First-principles data

At the r2SCAN-D4//ωB97X-D3(BJ) level, the reactant-complex minimum on the gas-phase potential energy surface for the protolysis MoCl<sub>5</sub> + HN(CH<sub>3</sub>)<sub>2</sub> → Mo(N(CH<sub>3</sub>)<sub>2</sub>)Cl<sub>4</sub> + HCl (spin doublet) (remark: not checked against measurements) shows an enthalpy at 298 K relative to the separated reactants of -114.0 kJ/mol. At the ωB97M-V//ωB97X-D3(BJ) level, the reactant complex for gas-phase abstraction from CoCl<sub>2</sub> by atomic hydrogen to give CoCl and HCl (multiplicity = 3) (remark: not checked against measurements) shows an enthalpy at 298 K relative to the separated reactants of -109.1 kJ/mol. At the PBE0-D3(BJ)//ωB97X-D3(BJ) level, the reactant complex of the gas-phase protolysis Ti(N(CH3)2)4 + HCOOH → Ti(N(CH3)2)3(HCOO) + HN(CH3)2 (singlet state) (remark: not checked against measurements) shows an enthalpy at 298 K relative to the separated reactants of -50.2 kJ/mol. According to ωB97M-V//ωB97X-D3(BJ), the pre-reaction complex of the gas-phase reaction SiCl<sub>3</sub>(CH<sub>2</sub>CH<sub>2</sub>CH<sub>3</sub>) + HOSiH<sub>2</sub>OSiH<sub>2</sub>OH → SiCl<sub>2</sub>(CH<sub>2</sub>CH<sub>2</sub>CH<sub>3</sub>)(OSiH<sub>2</sub>OSiH<sub>2</sub>OH) + HCl (singlet; second reactant: a molecular model of a pair of neighbouring silanols; surface modeled: silica) (remark: not checked against measurements) has an enthalpy at 298 K relative to the separated reactants of -26.4 kJ/mol.